Simulation summary

Within DFT-PBEsol, PbCaNbSnO6 [F-43m] is found to have a formation energy per atom of -2.10 eV per atom.

Within DFT-PBEsol, tetragonal La2BiAlO6 [P4/mmm, no. 123] is found to have a formation energy per atom of -2.43 eV per atom.

Li4SnSiP4 [Amm2] was studied in PBE+D3(BJ), where its formation energy per atom equals -0.18 eV per atom.

trigonal Zr2Pt3Se10 [P-3m1, no. 164] was studied in PBE+D3(BJ), where its formation energy per atom equals -0.76 eV per atom.

Within DFT-PBE, K4Ni7Ge2 [R-3m] is found to have a formation energy per atom of 0.25 eV per atom.

rhombohedral Pb5S2SeTe2 [R3m, no. 160] was studied in DFT (LDA), where its formation energy per atom equals -0.37 eV per atom.

Within DFT-PBEsol, tetragonal WMoO6 [P4mm, no. 99] is found to have a formation energy per atom of -2.07 eV per atom.

ZnSnO2 [P4/nmm] was studied in PBE+D3(BJ), where its formation energy per atom equals -1.21 eV per atom.

Within DFT-PBE, monoclinic Ni2GeSi [P2_1/m, no. 11] (remark: doubtful: it includes the strain energy of another functional's geometry) is found to have a formation energy per atom of -0.38 eV per atom.

monoclinic Sn6SiC5 [Cm, no. 8] was studied in DFT-PBEsol, where its formation energy per atom equals 0.88 eV per atom.

TiN [P63/mmc] was studied in revTPSS (remark: doubtful: it includes the strain energy of another functional's geometry), where its formation energy per atom equals -1.72 eV per atom. As measured, TiN (cubic, Fm-3m) has a formation enthalpy of -338 kJ/mol, or -1.75 eV/atom (298 K).

Within DFT-PBE, tetragonal TiPtSi2 [P4/mmm, no. 123] is found to have a formation energy per atom of -0.57 eV per atom.